First-principles data

C10H10Br2CdN6O2 (P-1) was studied in rVV10 (remark: doubtful), where its hole mass (harmonic mean over directions) equals 1.160 m_e.